With r2SCAN+rVV10, we obtain for (3-aminopropyl)triethoxysilane adsorbed on amorphous Al2O3 with 7.2 OH per nm² (non-dissociative adsorption, θ = 0.45 nm⁻²) (remark: one small patch, and a learned potential made the glass; the surface is metastable, as it has a lower form) a length of the shortest adsorbate-to-surface N-Al bond of 2.01 angstrom, an O-H(surf)···O hydrogen bond length (shortest, H···O) of 1.94 angstrom, a maximum adsorption-induced C–O bond length change of 0.024 angstrom, a maximum adsorption-induced Si–O bond length change of 0.022 angstrom and a maximum adsorption-induced C–N bond length change of 0.018 angstrom.

Calculations on (CH3)3CNH on Al-terminated Al3Ta(110) with rev-vdW-DF2 yield a d(N_ads–Al_surf), shortest of 2.01 angstrom, a d_max(C-C) within the adsorbate of 1.53 angstrom and a C-N bond length of the adsorbed species of 1.51 angstrom.

With rev-vdW-DF2, we obtain for HNMe2 adsorbed on bare NiAl(110) (non-dissociative adsorption, θ = 1.08 nm⁻²) a length of the shortest adsorbate-to-surface N-Al bond of 2.13 angstrom.

Calculations on atomic N/Al(111), clean surface (surface coverage 0.91 /nm²) with RPBE yield a length of the shortest adsorbate-to-surface N-Al bond of 1.86 angstrom.